A dilute In impurity in SrCuSn2 (#63) was studied in DFT-r2SCAN (remark: it replaces Sn; with a chemical potential of -0.27 eV for the replaced atom), where its solution energy relative to the elemental solute equals -0.24 eV.
Within DFT-r2SCAN, a dilute As impurity in Co2Ge (#62) (remark: it replaces Ge; with a chemical potential of -0.21 eV for the replaced atom) is found to have a solution energy relative to the elemental solute of -0.18 eV.